Calculations on monoclinic Sc2Ti2O7 in C2/m with r²SCAN yield a lattice thermal conductivity along the most conductive direction at room temperature (r2SCAN) of 7.76 W/m·K.